Relaxed structures from a DFT study of the aqueous cleavage of the Si-O bond of SiH-O at a corner of the cage Si4O6, whose other corners bear H (a cluster model of hydrogen silsesquioxane) by water (helped by H3PO4); 3 further explicit waters

They can include metastable forms and fragments. Learned potentials proposed many of the starting structures.

An intermediate (15 H, 14 O, 1 P and 4 Si atoms, singlet), relaxed in B3LYP-D4 in a continuum of water:
34
pbc="F F F"
O 1.663 2.644 -1.727
Si 0.635 2.478 -0.44
O 1.607 2.582 0.902
Si 2.807 1.431 0.999
O 3.703 1.653 -0.381
Si 2.864 1.486 -1.813
O 2.114 0.059 -1.744
Si 1.056 -0.564 -0.479
O 0.062 0.944 -0.461
O 2.067 -0.017 0.884
O 1.442 -0.993 3.362
O -1.941 0.428 1.068
P -1.402 -0.967 1.541
O -1.061 -0.942 3.052
O -2.561 -1.984 1.423
O -0.183 -1.323 0.716
O -3.815 -1.985 -0.774
O -2.564 0.072 -2.105
O -0.194 -1.125 -1.892
H -0.425 3.482 -0.435
H 3.61 1.584 2.21
H 3.728 1.689 -2.972
H 1.626 -1.927 -0.569
H -1.268 0.804 0.411
H -2.844 0.31 -3.004
H 1.735 -0.678 2.467
H -0.036 -0.935 3.255
H -3.071 -2 0.514
H 1.791 -0.348 3.998
H -3.423 -1.256 -1.314
H -2.602 0.897 -1.593
H -3.648 -2.798 -1.276
H -0.413 -2.07 -1.849
H -1.061 -0.634 -1.977
